Computed values

Task: estimate the r2SCAN+rVV10 result for Re6Cs4Se13 (space group C2/c, no. 15).
Answer: cesium 5p occupation number per atom 6.0, VBM-referenced center of mass of the occupied Cs 5p partial DOS -8.89 eV, rhenium 5d occupation number per atom 5.6, VBM-referenced center of mass of the occupied Re 5d partial DOS -3.40 eV, selenium 4p occupation number per atom 4.5 and VBM-referenced center of mass of the occupied Se 4p partial DOS -3.07 eV

Q: What does r2SCAN meta-GGA give for Ir4VLa2Si3 (space group P-4m2, no. 115)?
A: The lanthanum 5d occupation number per atom is 2.3, the mean energy of the filled lanthanum 5d states measured from the Fermi level is -2.87 eV, the lanthanum 4f occupation number per atom is 0.2, the mean energy of the filled lanthanum 4f states measured from the Fermi level is -2.22 eV, the vanadium 3d occupation number per atom is 3.8 and the mean energy of the filled vanadium 3d states measured from the Fermi level is -2.24 eV.

Q: What does r2SCAN meta-GGA give for NiFe3 (space group Pm-3n, no. 223)?
A: The iron 3d occupation number per atom is 6.7, the mean energy of the filled iron 3d states measured from the Fermi level is -2.91 eV, the nickel 3d occupation number per atom is 8.8 and the mean energy of the filled nickel 3d states measured from the Fermi level is -2.69 eV.

Q: What does r2SCAN meta-GGA give for La3Au7Ga4 (space group C2/m)?
A: The lanthanum 5d occupation number per atom is 2.2, the mean energy of the filled lanthanum 5d states measured from the Fermi level is -2.92 eV, the lanthanum 4f occupation number per atom is 0.2, the mean energy of the filled lanthanum 4f states measured from the Fermi level is -2.21 eV, the gold 5d occupation number per atom is 9.6 and the mean energy of the filled gold 5d states measured from the Fermi level is -4.94 eV.